ωB97M-V/SMD//B3LYP-D4 predicts that the second transition state in the aqueous oxidation of the Ge-Ge bond of Ge(GeH3)(OH)2-GeH3 (a cluster model of germanium) by HOCl (3 further explicit waters, etchant at 1 mol/L, multistep oxidation; at this point: Ge-O forms, Ge-Ge breaks and O-Cl breaks) has a Wiberg bond order (WBO) of the germanium–germanium bond to the leaving group of 0.62, a charge of the central Ge in Knizia's intrinsic atomic orbital scheme of 1.02 e and an IAO partial charge of the leaving germanium atom of 0.36 e.
ωB97M-V/SMD//B3LYP-D4 predicts that the intermediate in the aqueous oxidation of the Ge-Ge bond of Ge(GeH3)F2-GeH3 (a cluster model of germanium) by HO2⁻ (3 further explicit waters, etchant at 1 mol/L, multistep oxidation; at this point: adduct) has a Wiberg bond order (WBO) of the germanium–germanium bond to the leaving group of 0.94, a charge of the central Ge in Knizia's intrinsic atomic orbital scheme of 0.94 e, an IAO partial charge of the leaving germanium atom of 0.29 e and a Wiberg bond index (WBI) for the new Ge-O bond of 0.68.
ωB97M-V/SMD//B3LYP-D4 predicts that the second transition state in the aqueous cleavage of the Ge-Ge bond of GeH2F-GeH3 (a cluster model of germanium) by water (3 further explicit waters, in pure water, associative path; at this point: Ge-Ge breaks) has a Wiberg bond order (WBO) of the germanium–germanium bond to the leaving group of 0.17, a charge of the central Ge in Knizia's intrinsic atomic orbital scheme of 1.19 e and an IAO partial charge of the leaving germanium atom of -0.35 e.
ωB97M-V/SMD//B3LYP-D4 predicts that the second intermediate in the aqueous oxidation of the Ge-Ge bond of GeF3-GeH3 (a cluster model of germanium) by HO2⁻ (3 further explicit waters, etchant at 1 mol/L, multistep oxidation; at this point: adduct) has a Wiberg bond order (WBO) of the germanium–germanium bond to the leaving group of 0.87, a charge of the central Ge in Knizia's intrinsic atomic orbital scheme of 1.44 e and an IAO partial charge of the leaving germanium atom of 0.21 e.
ωB97M-V/SMD//B3LYP-D4 predicts that the second transition state in the aqueous cleavage of the Ge-Ge bond of GeH(OH)2-GeH3 (a cluster model of germanium) by F⁻ (3 further explicit waters, etchant at 1 mol/L, associative path; at this point: Ge-Ge breaks) has a Wiberg bond order (WBO) of the germanium–germanium bond to the leaving group of 0.15, a charge of the central Ge in Knizia's intrinsic atomic orbital scheme of 1.50 e and an IAO partial charge of the leaving germanium atom of -0.36 e.
ωB97M-V/SMD//B3LYP-D4 predicts that the first intermediate in the aqueous cleavage of the Ge-Ge bond of GeH(OH)2-GeH3 (a cluster model of germanium) by HF2⁻ (3 further explicit waters, etchant at 1 mol/L, associative path; at this point: adduct) has a Wiberg bond order (WBO) of the germanium–germanium bond to the leaving group of 0.93, a charge of the central Ge in Knizia's intrinsic atomic orbital scheme of 1.07 e, an IAO partial charge of the leaving germanium atom of 0.24 e and a Wiberg bond index (WBI) for the new Ge-F bond of 0.37.
ωB97M-V/SMD//B3LYP-D4 predicts that the first transition state in the aqueous oxidation of the Ge-Ge bond of Ge(GeH3)2F-GeH3 (a cluster model of germanium) by H2O2 (3 further explicit waters, etchant at 1 mol/L, multistep oxidation; at this point: Ge-O forms and 2 H transfers) has a Wiberg bond order (WBO) of the germanium–germanium bond to the leaving group of 0.96, a charge of the central Ge in Knizia's intrinsic atomic orbital scheme of 0.50 e, an IAO partial charge of the leaving germanium atom of 0.27 e and a WBI of the forming Ge–O bond of 0.32.
ωB97M-V/SMD//B3LYP-D4 predicts that the fourth intermediate in the aqueous oxidation of the Ge-Ge bond of GeF3-GeH3 (a cluster model of germanium) by HO2⁻ (3 further explicit waters, etchant at 1 mol/L, multistep oxidation; at this point: adduct) has a Wiberg bond order (WBO) of the germanium–germanium bond to the leaving group of 0.90, a charge of the central Ge in Knizia's intrinsic atomic orbital scheme of 1.46 e, an IAO partial charge of the leaving germanium atom of 0.30 e and a Wiberg bond index (WBI) for the new Ge-O bond of 0.39.
ωB97M-V/SMD//B3LYP-D4 predicts that the first transition state in the aqueous oxidation of the Ge-Ge bond of GeHF2-GeH3 (a cluster model of germanium) by peracetic acid (3 further explicit waters, etchant at 1 mol/L, multistep oxidation; at this point: Ge-O forms and H transfer) has a Wiberg bond order (WBO) of the germanium–germanium bond to the leaving group of 0.93, a charge of the central Ge in Knizia's intrinsic atomic orbital scheme of 1.11 e, an IAO partial charge of the leaving germanium atom of 0.28 e and a WBI of the forming Ge–O bond of 0.28.
ωB97M-V/SMD//B3LYP-D4 predicts that the transition state in the aqueous cleavage of the Ge-Ge bond of GeH2(GeH3)-GeH3 (a cluster model of germanium) by HF (3 further explicit waters, etchant at 1 mol/L, direct path with no adduct; at this point: Ge-F forms, Ge-Ge breaks and 4 H transfers) has a Wiberg bond order (WBO) of the germanium–germanium bond to the leaving group of 0.11, a charge of the central Ge in Knizia's intrinsic atomic orbital scheme of 0.68 e, an IAO partial charge of the leaving germanium atom of -0.21 e and a WBI of the forming Ge–F bond of 0.52.
ωB97M-V/SMD//B3LYP-D4 predicts that the first transition state in the aqueous cleavage of the Ge-Ge bond of GeH(SiH3)2-GeH3 (a cluster model of SiGe) by HF2⁻ (3 further explicit waters, etchant at 1 mol/L, direct path with no adduct; at this point: Ge-F forms and Ge-Ge breaks) has a Wiberg bond order (WBO) of the germanium–germanium bond to the leaving group of 0.05, a charge of the central Ge in Knizia's intrinsic atomic orbital scheme of 0.51 e, an IAO partial charge of the leaving germanium atom of -0.39 e and a WBI of the forming Ge–F bond of 0.53.
ωB97M-V/SMD//B3LYP-D4 gives the third transition state in the aqueous cleavage of the Ge-Ge bond of GeF3-GeH3 (a cluster model of germanium) by F⁻ (3 further explicit waters, etchant at 1 mol/L, associative path; at this point: Ge-Ge breaks and H transfer) a Wiberg bond order (WBO) of the germanium–germanium bond to the leaving group of 0.07, a charge of the central Ge in Knizia's intrinsic atomic orbital scheme of 1.89 e and an IAO partial charge of the leaving germanium atom of -0.40 e.
ωB97M-V/SMD//B3LYP-D4 gives the first intermediate in the aqueous cleavage of the Ge-Ge bond of Ge(SiH3)2(OH)-GeH3 (a cluster model of SiGe) by HF2⁻ (3 further explicit waters, etchant at 1 mol/L, direct path with no adduct; at this point: with the bond broken and a new group on the center) a Wiberg bond order (WBO) of the germanium–germanium bond to the leaving group of 0.05, a charge of the central Ge in Knizia's intrinsic atomic orbital scheme of 0.86 e, an IAO partial charge of the leaving germanium atom of -0.33 e and a Wiberg bond index (WBI) for the new Ge-F bond of 0.54.
ωB97M-V/SMD//B3LYP-D4 gives the transition state in the aqueous cleavage of the Ge-Ge bond of GeH2(GeH3)-GeH3 (a cluster model of germanium) by HF with acetic acid (3 further explicit waters, etchant at 1 mol/L, its parts already together, direct path with no adduct; at this point: Ge-F forms, Ge-Ge breaks and 2 H transfers) a Wiberg bond order (WBO) of the germanium–germanium bond to the leaving group of 0.08, a charge of the central Ge in Knizia's intrinsic atomic orbital scheme of 0.70 e, an IAO partial charge of the leaving germanium atom of -0.22 e and a WBI of the forming Ge–F bond of 0.53.
ωB97M-V/SMD//B3LYP-D4 predicts that the fifth intermediate in the aqueous oxidation of the Ge-Ge bond of GeF3-GeH3 (a cluster model of germanium) by HO2⁻ (3 further explicit waters, etchant at 1 mol/L, multistep oxidation; at this point: adduct) has a Wiberg bond order (WBO) of the germanium–germanium bond to the leaving group of 0.89, a charge of the central Ge in Knizia's intrinsic atomic orbital scheme of 1.45 e, an IAO partial charge of the leaving germanium atom of 0.31 e and a Wiberg bond index (WBI) for the new Ge-O bond of 0.33.
ωB97M-V/SMD//B3LYP-D4 predicts that the first transition state in the aqueous cleavage of the Ge-Ge bond of Ge(OH)3-GeH3 (a cluster model of germanium) by OH⁻ (3 further explicit waters, etchant at 1 mol/L, associative path; at this point: Ge-O forms) has a Wiberg bond order (WBO) of the germanium–germanium bond to the leaving group of 0.90, a charge of the central Ge in Knizia's intrinsic atomic orbital scheme of 1.33 e, an IAO partial charge of the leaving germanium atom of 0.25 e and a WBI of the forming Ge–O bond of 0.17.
ωB97M-V/SMD//B3LYP-D4 gives the first transition state in the aqueous cleavage of the Ge-Ge bond of Ge(GeH3)2(OH)-GeH3 (a cluster model of germanium) by HF (3 further explicit waters, etchant at 1 mol/L, direct path with no adduct; at this point: Ge-F forms, Ge-Ge breaks and 2 H transfers) a Wiberg bond order (WBO) of the germanium–germanium bond to the leaving group of 0.07, a charge of the central Ge in Knizia's intrinsic atomic orbital scheme of 0.93 e, an IAO partial charge of the leaving germanium atom of -0.38 e and a WBI of the forming Ge–F bond of 0.56.
ωB97M-V/SMD//B3LYP-D4 predicts that the first transition state in the aqueous cleavage of the Ge-Ge bond of GeH(SiH3)2-GeH3 (a cluster model of SiGe) by F⁻ (3 further explicit waters, etchant at 1 mol/L, direct path with no adduct; at this point: Ge-F forms, Ge-O forms and Ge-Ge breaks) has a Wiberg bond order (WBO) of the germanium–germanium bond to the leaving group of 0.04, a charge of the central Ge in Knizia's intrinsic atomic orbital scheme of 0.50 e and an IAO partial charge of the leaving germanium atom of -0.37 e.
ωB97M-V/SMD//B3LYP-D4 predicts that the second transition state in the aqueous oxidation of the Ge-Ge bond of Ge(GeH3)F2-GeH3 (a cluster model of germanium) by H2O2 (3 further explicit waters, etchant at 1 mol/L, multistep oxidation; at this point: Ge-O forms, Ge-Ge breaks and O-O breaks) has a Wiberg bond order (WBO) of the germanium–germanium bond to the leaving group of 0.71, a charge of the central Ge in Knizia's intrinsic atomic orbital scheme of 1.07 e and an IAO partial charge of the leaving germanium atom of 0.31 e.
ωB97M-V/SMD//B3LYP-D4 predicts that the first intermediate in the aqueous cleavage of the Ge-Ge bond of Ge(GeH3)F2-GeH3 (a cluster model of germanium) by F⁻ (3 further explicit waters, etchant at 1 mol/L, associative path; at this point: adduct) has a Wiberg bond order (WBO) of the germanium–germanium bond to the leaving group of 0.93, a charge of the central Ge in Knizia's intrinsic atomic orbital scheme of 1.02 e and an IAO partial charge of the leaving germanium atom of 0.26 e.
ωB97M-V/SMD//B3LYP-D4 gives the first intermediate in the aqueous cleavage of the Ge-Ge bond of GeH2(OH)-GeH3 (a cluster model of germanium) by F⁻ (3 further explicit waters, etchant at 1 mol/L, associative path; at this point: adduct) a Wiberg bond order (WBO) of the germanium–germanium bond to the leaving group of 0.96, a charge of the central Ge in Knizia's intrinsic atomic orbital scheme of 0.71 e, an IAO partial charge of the leaving germanium atom of 0.23 e and a Wiberg bond index (WBI) for the new Ge-F bond of 0.27.
ωB97M-V/SMD//B3LYP-D4 predicts that Ge(GeH3)2(OH)-GeH3 dissolved in water (before any attack on the bond shown by the dash) has a Wiberg bond order (WBO) of the germanium–germanium bond to the leaving group of 0.95, a charge of the central Ge in Knizia's intrinsic atomic orbital scheme of 0.46 e, an IAO partial charge of the leaving germanium atom of 0.26 e, a highest occupied MO energy of -8.948 eV and a LUMO energy (may be a diffuse state) of 0.971 eV.
ωB97M-V/SMD//B3LYP-D4 gives the first transition state in the aqueous cleavage of the Ge-Ge bond of Ge(GeH3)(OH)2-GeH3 (a cluster model of germanium) by water (3 further explicit waters, in pure water, associative path; at this point: Ge-O forms and H transfer) a Wiberg bond order (WBO) of the germanium–germanium bond to the leaving group of 0.94, a charge of the central Ge in Knizia's intrinsic atomic orbital scheme of 0.91 e, an IAO partial charge of the leaving germanium atom of 0.25 e and a WBI of the forming Ge–O bond of 0.55.
ωB97M-V/SMD//B3LYP-D4 gives the transition state in the aqueous cleavage of the Ge-Ge bond of GeH(GeH3)2-GeH3 (a cluster model of germanium) by HF (3 further explicit waters, etchant at 1 mol/L, direct path with no adduct; at this point: Ge-F forms, Ge-Ge breaks and 4 H transfers) a Wiberg bond order (WBO) of the germanium–germanium bond to the leaving group of 0.07, a charge of the central Ge in Knizia's intrinsic atomic orbital scheme of 0.56 e, an IAO partial charge of the leaving germanium atom of -0.26 e and a WBI of the forming Ge–F bond of 0.52.